Simulation summary

rhombohedral YWN₃ (space group R3c), V_Y⁰, 40-atom cell
functional: PBEsol
remark: doubtful: the moment doesn't fit the electron count, so bands are partly filled on this k-mesh
net spin moment of the cell: 1.515 μB
largest spin moment on one atom: 0.098 μB

tetragonal CsCuBr₃ (space group I4/mmm), V_Cu⁰ (4-fold site), 30-atom cell
functional: r2SCAN+D4
net spin moment of the cell: 1.05 μB
largest spin moment on one atom: 0.440 μB

tetragonal Cs₃Au₂I (space group P4/mmm), S_I, 1 in 4
functional: PBEsol
remark: doubtful: the moment doesn't fit the electron count, so bands are partly filled on this k-mesh
net spin moment of the cell: 0.778 μB
largest spin moment on one atom: 0.321 μB

rhombohedral MgZn₆O₇ (space group R3m), V_Zn⁰ (site 3 of 6), 42-atom cell
functional: PBEsol
remark: doubtful: the moment doesn't fit the electron count, so bands are partly filled on this k-mesh
net spin moment of the cell: 1.756 μB
largest spin moment on one atom: 0.340 μB

tetragonal BaZrN₂ (space group I-42d), C_N, 25% C
functional: r2SCAN
net spin moment of the cell: 1 μB
largest spin moment on one atom: 0.343 μB

Fr2BeSe2 (space group Ibam), Cu substituting for Be, 1 in 6
functional: SCAN+rVV10
net spin moment of the cell: 1 μB
largest spin moment on one atom: 0.347 μB

trigonal Sr₂TeBr₂ (space group P-3m1), S_Br, 1 in 12
functional: vdW-DF-cx
remark: doubtful
net spin moment of the cell: 0.349 μB
largest spin moment on one atom: 0.118 μB

tetragonal Li₈N₂Te (space group I4₁md), Bi_Te, 1 in 4
functional: optPBE-vdW
remark: doubtful: the moment doesn't fit the electron count, so bands are partly filled on this k-mesh
net spin moment of the cell: 0.562 μB
largest spin moment on one atom: 0.079 μB